[vdW-DF-C09] Al2Cu2PtRh (Fmm2): mean density of states in a window of roughly ±0.2 eV centred on EF = 0.512 states/eV per atom
[hybrid DFT (HSE06)] Ba3Pb2Sn2Zn2 (Cm): mean density of states in a window of roughly ±0.2 eV centred on EF = 0.153 states/eV per atom
[TPSS] oxygen (P42/mnm), 4 GPa: theoretical Eg = 0.51 eV
[DFT (r2SCAN)] TaSi2C3 (P3m1), at 6 GPa: average volume per atom = 11.3 Å^3/atom
[hybrid DFT (HSE06)] Fe7Pd9 (I4/mmm) (remark: not the ground state): mean density of states in a window of roughly ±0.4 eV centred on EF = 0.196 states/eV per atom, spin polarization near the Fermi level = 9.15 %, maximum local spin moment = 3.547 μB
[PET-OMAD-S (machine-learned potential)] ordered Ga0.2Al0.8Sb0.2As0.8 (Imm2): lowest q = 0 optical phonon frequency ν_opt (minus sign if imaginary) = 57.16 1/cm
[r²SCAN+rVV10] FeHfPd6 (P4/mmm): magnetic moment per atom = 0.57 μB per atom
[MACE-MPA-0 (machine-learned potential)] Mn4NiPd3 (I4/mmm) (remark: doubtful: it relaxed to a cell whose proportions differ from the given one's by over 8%): C44 = 90.66 GPa, Poisson's ratio (Voigt–Reuss–Hill average) = 0.358, polycrystalline longitudinal elastic wave velocity vl = 5.063 km s⁻¹, transverse acoustic velocity vT in polycrystalline form = 2.379 km s⁻¹, Debye temperature from elastic constants = 326.2 K
[DFT (PBEsol)] Ag5O4SbTe (P4/nmm) (remark: doubtful: two programs disagree under PBEsol): formation enthalpy = -0.45 eV/atom
[DFT (r2SCAN)] Ta2Mn3Al (P4/mmm): magnetic moment per atom = 0.86 μB per atom
[DD-r²SCANH] Ba2Bi2O5 (Ima2), ε_biax = -4.5% in the (001) plane: theoretical Eg = 2.72 eV
[DFT (r2SCAN)] ordered Fe5Sn0.5Ge0.5 (C2/m): density = 8.241 g/cm³, mean nearest-neighbour distance = 2.476 Å, unit-cell parameter a = 8.314 Å, unit-cell parameter b = 8.379 Å, lattice parameter c = 4.805 Å, β (conventional cell) = 115.5 deg
[DFT-LDA] Ta2Ni7 (C2/m): reflectance at 589 nm = 59.48 %, index of refraction n for 589 nm light = 3.461, extinction coefficient at 589 nm = 3.777, index of refraction n for 193 nm light = 1.014, extinction coefficient at 193 nm = 2.203
[MACE-MPA-0 (machine-learned potential)] ordered ScP0.5As0.5 (R-3m): C44 = 74.74 GPa, Poisson's ratio (Voigt–Reuss–Hill average) = 0.219, polycrystalline longitudinal elastic wave velocity vl = 6.521 km s⁻¹, transverse acoustic velocity vT in polycrystalline form = 3.913 km s⁻¹, Debye temperature from elastic constants = 477.3 K
[rev-vdW-DF2] Hf2SnS5Se (P3m1), -3% biaxial strain in the (0001) plane (remark: doubtful: the gap is so narrow that the bands may be crossed or inverted): theoretical Eg (direct) = 1.173 eV
[PET-MAD-S 1.6 (machine-learned potential)] Al2CIn (P63/mmc), 6 GPa: average volume per atom = 13.9 Å^3/atom
[DFT (r2SCAN)] Cs2KNiF6 (Fm-3m): magnetic moment per atom = 0.10 μB per atom
[TASK] MgMoS4 (P2/c): theoretical Eg = 0.00 eV
[r²SCAN+rVV10] PtS3SeV (Pm): density = 6.064 g/cm³, mean nearest-neighbour distance = 2.350 Å, unit-cell parameter a = 5.725 Å, unit-cell parameter b = 3.492 Å, lattice parameter c = 5.771 Å, β (conventional cell) = 92.03 deg
[PET-MAD-S 1.6+D3(BJ) (machine-learned potential)] Ag2InGaS4 (I-42m): formation enthalpy = -0.64 eV/atom
[DFT (r2SCAN)] La2NiCu (P21/m): formation enthalpy = -0.23 eV/atom
[DFT (PBEsol)] MnPd6Zr (P4/mmm): formation enthalpy = -0.53 eV/atom
[DFT (r2SCAN)] Br4KLa (P4/mmm): bulk modulus K = 26 GPa
[r²SCAN+D3(BJ)] C6H5NO3 (P21/m), 2 GPa: hole effective mass (harmonic mean over directions) = 1.919 m_e
[RPA@r²SCAN] PbSeSnTe (Amm2): formation enthalpy = -0.43 eV/atom
[SCAN] Si2CO6 (C222) (remark: doubtful: it includes the strain energy of another functional's geometry): formation enthalpy = -2.31 eV/atom
[r²SCAN+rVV10] C10H4F2O2S (Pnma), 1.5 GPa: hole effective mass (harmonic mean over directions) = 5.865 m_e
[rigid-ion Morse (force field)] GeO8Ti2Zr (Cm), 5 GPa: average volume per atom = 11.6 Å^3/atom
[optB86b-vdW] Al4Ce2GaSi (Amm2): mean density of states in a window of roughly ±0.2 eV centred on EF = 1.525 states/eV per atom
[r²SCAN+rVV10] Ag4Ni (Immm): mean density of states in a window of roughly ±0.2 eV centred on EF = 0.465 states/eV per atom
[DFT (PBEsol)] Au3SiTe4 (I-42m): average volume per atom = 28.9 Å^3/atom
[MACE-MPA-0+D3(BJ) (machine-learned potential)] IrNaS2 (P-3m1): average volume per atom = 17.6 Å^3/atom